Calculated properties

Calculations on rock-salt LaAs (Fm-3m) with DFT-LDA yield a shear modulus (Hill average) of 46.33 GPa, a Young's modulus (Hill average) of 115.7 GPa, an elastic constant C11 of 184.4 GPa, an elastic constant C12 of 23.08 GPa and an elastic constant C44 of 31.40 GPa.
Calculations on Ba (Im-3m) with MACE-MPA-0 (machine-learned potential) yield a shear modulus (Hill average) of 5.35 GPa, a Young's modulus (Hill average) of 13.98 GPa, an elastic constant C11 of 15.65 GPa, an elastic constant C12 of 10.16 GPa, an elastic constant C44 of 8.36 GPa and a Poisson's ratio (Hill average) of 0.306. As measured, Ba (Im-3m) has a shear modulus of 4.84 GPa, a Young's modulus of 13 GPa (bcc), a C11 of 12.6 GPa (single crystal), a C12 of 8 GPa (single crystal), a C44 of 10 GPa (bcc) and a Poisson's ratio of 0.28 (A2, 298 K).
With PET-MAD-S 1.6 (machine-learned potential), we obtain for Hf2TaNbC4 (Imma) (Imma order with 62% unlike pairs) a shear modulus (Hill average) of 166.8 GPa, a Young's modulus (Hill average) of 408.8 GPa, a highest zone-centre vibration of the computed cell of 709.8 cm⁻¹, an energy relative to the P2/m order of 5.460 meV/atom, a Poisson's ratio (Hill average) of 0.225 and a longitudinal speed of sound in a polycrystal of 6.255 km/s.
Calculations on hexagonal Bi2Hf3S3 (#189) with MACE-MPA-0 (machine-learned potential) yield a shear modulus (Hill average) of 30.47 GPa, a Young's modulus (Hill average) of 79.26 GPa, an elastic constant C11 of 133.6 GPa, an elastic constant C12 of 66.02 GPa, an elastic constant C13 of 50.16 GPa and an elastic constant C33 of 61.18 GPa.
With GFN1-xTB (tight binding), we obtain for diamond cubic Sn a shear modulus (Hill average) of 17.04 GPa, a Young's modulus (Hill average) of 46.61 GPa, an elastic constant C11 of 74.85 GPa, an elastic constant C12 of 50.74 GPa, an elastic constant C44 of 21.48 GPa and a Poisson's ratio (Hill average) of 0.368. As measured, Sn (Fd-3m) has a C11 of 69 GPa (gray tin, 300 K), a C12 of 29 GPa (diamond) and a C44 of 36.2 GPa (semiconducting form). As measured, Sn (beta (white tin), I41/amd) has a Poisson's ratio of 0.33. As measured, Sn (tetragonal, I41/amd) has a shear modulus of 18.4 GPa. As measured, Sn (β (tetragonal), I41/amd) has a Young's modulus of 44 GPa.
With DFT-LDA, we obtain for trigonal TiS2 (#164) (fixed HfS2 cell) a shear modulus (Hill average) of 19.74 GPa, a Young's modulus (Hill average) of 41.67 GPa, an elastic constant C11 of 100.2 GPa, an elastic constant C12 of 8.42 GPa, an elastic constant C13 of -3.90 GPa and an elastic constant C33 of 10.49 GPa.
With SevenNet-l3i5 (machine-learned potential), we obtain for tetragonal HfGeO4 (#119) a shear modulus (Hill average) of 55.36 GPa, a Young's modulus (Hill average) of 149.6 GPa, an elastic constant C11 of 283.7 GPa, an elastic constant C12 of 86.64 GPa, an elastic constant C13 of 130.3 GPa and an elastic constant C33 of 240.8 GPa.
Calculations on cubic LaB6 (#221) with PET-MAD-S 1.6 (machine-learned potential) yield a shear modulus (Hill average) of 90.93 GPa, a Young's modulus (Hill average) of 220.0 GPa, an elastic constant C11 of 296.9 GPa, an elastic constant C12 of 40.94 GPa, an elastic constant C44 of 72.13 GPa and a Poisson's ratio (Hill average) of 0.210. Experimentally, it has a Young's modulus of 479 GPa (CaB6 type), a C11 of 453.3 GPa (single crystal, 300 K, sound velocity), a C12 of 18 GPa (single crystal, 200 K, ultrasonic), a C44 of 84 GPa (single crystal, 200 K, ultrasonic) and a Poisson's ratio of 0.2.
Calculations on La2FeAlO6 (P4/mmm) with SevenNet-0 (machine-learned potential) yield a shear modulus (Hill average) of 92.01 GPa, a Young's modulus (Hill average) of 235.3 GPa, an elastic constant C11 of 299.1 GPa, an elastic constant C12 of 110.0 GPa, an elastic constant C13 of 118.3 GPa and an elastic constant C33 of 304.9 GPa.
Calculations on trigonal ordered ZnSe0.5Te0.5 (#156) with PET-MAD-S 1.6 (machine-learned potential) yield a shear modulus (Hill average) of 25.81 GPa, a Young's modulus (Hill average) of 66.55 GPa, an elastic constant C11 of 87.97 GPa, an elastic constant C12 of 36.46 GPa, an elastic constant C13 of 29.62 GPa and an elastic constant C33 of 106.7 GPa.
With GGA-PBEsol, we obtain for cubic ordered Cd0.5Zn0.5Ga2O4 (#216) a shear modulus (Hill average) of 64.48 GPa, a Young's modulus (Hill average) of 172.6 GPa, an elastic constant C11 of 229.8 GPa, an elastic constant C12 of 152.2 GPa and an elastic constant C44 of 90.64 GPa.
Calculations on monoclinic VNb4C2N3 (#8) with PET-OMat-S (machine-learned potential) yield a shear modulus (Hill average) of 132.3 GPa, a Young's modulus (Hill average) of 340.2 GPa, a Poisson's ratio (Hill average) of 0.286, a longitudinal speed of sound in a polycrystal of 7.683 km/s, a transverse speed of sound in a polycrystal of 4.205 km/s and an elastic Debye temperature of 630.6 K.
With PET-OMAD-S (machine-learned potential), we obtain for Hf2TiMoN4 (R3m) a shear modulus (Hill average) of 111.0 GPa, a Young's modulus (Hill average) of 289.8 GPa, an elastic constant C11 of 381.9 GPa, an elastic constant C12 of 162.3 GPa, an elastic constant C13 of 199.5 GPa and an elastic constant C33 of 347.3 GPa.
With SevenNet-l3i5+D3(BJ) (machine-learned potential), we obtain for monoclinic PtZrP2Br2 (#6) (remark: doubtful: it relaxed to a cell whose proportions differ from the given one's by over 8%) a shear modulus (Hill average) of 9.27 GPa and a Young's modulus (Hill average) of 24.61 GPa.
Calculations on orthorhombic ordered Cd0.875Hg0.125Se0.75Te0.25 (#38) with Stillinger-Weber (force field) yield a shear modulus (Hill average) of 25.83 GPa and a Young's modulus (Hill average) of 66.10 GPa.
With PET-OMAD-S (machine-learned potential), we obtain for In3Al2As4Sb (Cm) a shear modulus (Hill average) of 27.10 GPa, a Young's modulus (Hill average) of 69.77 GPa, a Poisson's ratio (Hill average) of 0.287, a Vickers hardness (empirical estimate) of 4.092 GPa, a longitudinal speed of sound in a polycrystal of 4.259 km/s and a transverse speed of sound in a polycrystal of 2.327 km/s.